compound, case, functional, remark, dipole moment change per cell upon adsorption (positive end outward = positive) [e Å], zero-point vibrational energy correction to E_ads [eV], molar entropy of adsorption (harmonic) at 250 °C and 1 bar [J/(mol K)]
"amorphous SiO2 with 4.1 OH per nm², carrying the product of O-H* + RuCp2 → O-Ru(C5H5)* + CpH", "H2 adsorbed, 1.45 nm² cell", r2SCAN+rVV10, one patch of a glass that a learned potential made; the precursor's own reaction is doubtful; the slab has a lower form, 0.07, 0.15, -119